| formula | space group | system | theory | result |
|---|---|---|---|---|
| RaPtCl₆ | R3̄m | +1.5% biaxial strain in the (0001) plane, other dimensions held | LAK | median energy of optical transitions 7.587 eV |
| HfTiAsSb | P6₃mc | - | r2SCAN meta-GGA | bulk modulus K 103 GPa |
| TiCu₃ | Fm3̄m | - | r2SCAN meta-GGA | calculated band-gap energy 0.00 eV |
| Ni₅GaP | P4/mmm | +1.6% biaxial strain in the (100) plane | HSE06 hybrid DFT | calculated band-gap energy 0.00 eV |
| Ba₇Y₃O₂ | Cmmm | on the lattice of Ba7In3O2 | r2SCAN meta-GGA | bulk modulus K 28 GPa |
| C15 HfW₂ | - | on the lattice of TaW2 | r2SCAN meta-GGA | bulk modulus K 282 GPa |
| Sc2SnGeO5 | P3m1 | - | rev-vdW-DF2 | volume per atom 13.6 Å³ per atom |
| PbZn₂SeTe₂ | P3m1 | - | r2SCAN meta-GGA | volume per atom 31.2 Å³ per atom |